Simulation summary

formula & case & method & remark & result \\
\hline
amorphous InGaZnO4 quenched at 3 K/ps & 24 Zn atoms, undefected host, quenched structure no. 2 & HSE06 on r2SCAN geometries & such values missed their lab check; a learned potential made the glass & overall mean magnitude of the ⁶⁷Zn NMR quadrupolar coupling C_Q 21.3 MHz; average absolute nuclear quadrupole coupling constant (C_Q) of ⁶⁷Zn for the 20 sites with 4-fold oxygen coordination 20.8 MHz; average absolute nuclear quadrupole coupling constant (C_Q) of ⁶⁷Zn for the 4 sites with 5-fold oxygen coordination 24.2 MHz \\
In-Ga-Zn oxide (amorphous, 4:2:3 metal atomic ratio) & 24 Zn atoms, undefected host, quenched structure no. 1 & LAK on r2SCAN geometries & such values missed their lab check; a learned potential made the glass & overall mean magnitude of the ⁶⁷Zn NMR quadrupolar coupling C_Q 19.9 MHz; average absolute nuclear quadrupole coupling constant (C_Q) of ⁶⁷Zn for the 18 sites with 4-fold oxygen coordination 19.8 MHz; average absolute nuclear quadrupole coupling constant (C_Q) of ⁶⁷Zn for the 5 sites with 5-fold oxygen coordination 13.7 MHz \\
In-Ga-Zn oxide (amorphous, 3:1:1 metal atomic ratio) & 14 Zn atoms, undefected host, quenched structure no. 2 & LAK on r2SCAN geometries & such values missed their lab check; a learned potential made the glass & overall mean magnitude of the ⁶⁷Zn NMR quadrupolar coupling C_Q 20.3 MHz; average absolute nuclear quadrupole coupling constant (C_Q) of ⁶⁷Zn for the 9 sites with 4-fold oxygen coordination 20.3 MHz; average absolute nuclear quadrupole coupling constant (C_Q) of ⁶⁷Zn for the 5 sites with 5-fold oxygen coordination 20.2 MHz \\
In-Ga-Zn oxide (amorphous, 4:1:1 metal atomic ratio) & 12 Zn atoms, undefected host, quenched structure no. 3 & r2SCAN with semicore states & such values missed their lab check; a learned potential made the glass & overall mean magnitude of the ⁶⁷Zn NMR quadrupolar coupling C_Q 22.4 MHz; average absolute nuclear quadrupole coupling constant (C_Q) of ⁶⁷Zn for the 9 sites with 4-fold oxygen coordination 21.4 MHz; average absolute nuclear quadrupole coupling constant (C_Q) of ⁶⁷Zn for the 3 sites with 5-fold oxygen coordination 25.4 MHz \\
In-Ga-Zn oxide (amorphous, 1:2:1 metal atomic ratio) & 18 Zn atoms, undefected host, quenched structure no. 3 & r2SCAN with semicore states & such values missed their lab check; a learned potential made the glass & overall mean magnitude of the ⁶⁷Zn NMR quadrupolar coupling C_Q 23.4 MHz; average absolute nuclear quadrupole coupling constant (C_Q) of ⁶⁷Zn for the 11 sites with 4-fold oxygen coordination 22.8 MHz; average absolute nuclear quadrupole coupling constant (C_Q) of ⁶⁷Zn for the 6 sites with 5-fold oxygen coordination 19.8 MHz \\
In-Ga-Zn oxide (amorphous, 3:1:2 metal atomic ratio) & 24 Zn atoms, undefected host, quenched structure no. 2 & r2SCAN with semicore states & such values missed their lab check; a learned potential made the glass & overall mean magnitude of the ⁶⁷Zn NMR quadrupolar coupling C_Q 20.2 MHz; average absolute nuclear quadrupole coupling constant (C_Q) of ⁶⁷Zn for the 20 sites with 4-fold oxygen coordination 20.0 MHz; average absolute nuclear quadrupole coupling constant (C_Q) of ⁶⁷Zn for the 4 sites with 5-fold oxygen coordination 21.2 MHz \\
amorphous In-Zn mixed oxide with a molar In-to-Zn ratio of 1:2 & 48 Zn atoms, undefected host, quenched structure no. 1 & r2SCAN with semicore states & such values missed their lab check; a learned potential made the glass & overall mean magnitude of the ⁶⁷Zn NMR quadrupolar coupling C_Q 20.8 MHz; average absolute nuclear quadrupole coupling constant (C_Q) of ⁶⁷Zn for the 39 sites with 4-fold oxygen coordination 20.6 MHz; average absolute nuclear quadrupole coupling constant (C_Q) of ⁶⁷Zn for the 8 sites with 5-fold oxygen coordination 17.1 MHz \\
amorphous In-Ga-Zn oxide (In:Ga:Zn = 2:2:1) & 14 Zn atoms, defect-free, quenched sample 1 & LAK on r2SCAN geometries & such values missed their lab check; a learned potential made the glass & overall mean magnitude of the ⁶⁷Zn NMR quadrupolar coupling C_Q 21.2 MHz; average absolute nuclear quadrupole coupling constant (C_Q) of ⁶⁷Zn for the 11 sites with 4-fold oxygen coordination 23.5 MHz; average absolute nuclear quadrupole coupling constant (C_Q) of ⁶⁷Zn for the 3 sites with 5-fold oxygen coordination 12.9 MHz \\
amorphous In-Ga-Zn oxide (In:Ga:Zn = 5:1:6) & 36 Zn atoms, defect-free, quenched sample 1 & r2SCAN with semicore states & such values missed their lab check; a learned potential made the glass & overall mean magnitude of the ⁶⁷Zn NMR quadrupolar coupling C_Q 21.3 MHz; average absolute nuclear quadrupole coupling constant (C_Q) of ⁶⁷Zn for the 23 sites with 4-fold oxygen coordination 19.9 MHz; average absolute nuclear quadrupole coupling constant (C_Q) of ⁶⁷Zn for the 11 sites with 5-fold oxygen coordination 18.4 MHz \\
In-Ga-Zn oxide (amorphous, 2:1:3 metal atomic ratio) & 36 Zn atoms, undefected host, quenched structure no. 2 & HSE06 on r2SCAN geometries & such values missed their lab check; a learned potential made the glass & overall mean magnitude of the ⁶⁷Zn NMR quadrupolar coupling C_Q 20.0 MHz; average absolute nuclear quadrupole coupling constant (C_Q) of ⁶⁷Zn for the 26 sites with 4-fold oxygen coordination 20.3 MHz; average absolute nuclear quadrupole coupling constant (C_Q) of ⁶⁷Zn for the 9 sites with 5-fold oxygen coordination 19.3 MHz \\
In-Ga-Zn oxide (amorphous, 1:3:6 metal atomic ratio) & 42 Zn atoms, undefected host, quenched structure no. 1 & HSE06 on r2SCAN geometries & such values missed their lab check; a learned potential made the glass & overall mean magnitude of the ⁶⁷Zn NMR quadrupolar coupling C_Q 23.0 MHz; average absolute nuclear quadrupole coupling constant (C_Q) of ⁶⁷Zn for the 30 sites with 4-fold oxygen coordination 22.6 MHz; average absolute nuclear quadrupole coupling constant (C_Q) of ⁶⁷Zn for the 10 sites with 5-fold oxygen coordination 18.5 MHz \\
In-Ga-Zn oxide (amorphous, 1:1:2 metal atomic ratio) & 36 Zn atoms, undefected host, quenched structure no. 2 & r²SCAN & such values missed their lab check; a learned potential made the glass & overall mean magnitude of the ⁶⁷Zn NMR quadrupolar coupling C_Q 23.6 MHz; average absolute nuclear quadrupole coupling constant (C_Q) of ⁶⁷Zn for the 29 sites with 4-fold oxygen coordination 23.5 MHz; average absolute nuclear quadrupole coupling constant (C_Q) of ⁶⁷Zn for the 5 sites with 5-fold oxygen coordination 17.1 MHz \\